Calculated properties

Ag8Ir8O27 (space group R3m) | r²SCAN | bulk modulus 163 GPa
LiBi₄S₇ (space group No. 12) | r²SCAN+rVV10 | shear modulus 20 GPa | Young's modulus 53 GPa
TlIn₃Ge₄O₁₄ (space group No. 166) | r²SCAN | magnetic moment 0.00 μB/atom
Li₂Hf₃N₄ (011) surface (space group No. 71) | r²SCAN | surface energy 1.04 J/m2
Li₂BaSiS₄ (space group No. 121) | r²SCAN0 | theoretical band gap 4.65 eV
Li₂HgCl₄ (010) surface (space group No. 65) | r²SCAN+rVV10 (remark: about 0.6 eV less on a face of like energy) | semilocal electron affinity 4.20 eV | semilocal ionisation energy 6.98 eV
InAlSb₂ (102) surface (space group No. 122) | r²SCAN | surface energy 0.54 J/m2
PtZnGa (space group No. 62) | r²SCAN+rVV10 | formation energy -0.55 eV/atom
Zn₁₆ReP₇N₂₄ (space group No. 1) | r²SCANh | formation energy -0.43 eV/atom
Ba₂NdN₂ (space group No. 166) | r²SCAN+rVV10 (remark: 4f levels left out) | depth of a free layer's highest filled level below the vacuum's 3.22 eV | step in the vacuum level across a free layer 0.00 eV | theoretical excess of a free layer's band gap over the crystal's 0.00 eV | exfoliation energy 48.3 meV/Å²
K₂HgSnS₄ (space group No. 121) | r²SCAN+rVV10 | theoretical least direct gap 2.36 eV
Ba₂ScCl₇ (space group No. 4) | HSE | theoretical band gap 5.14 eV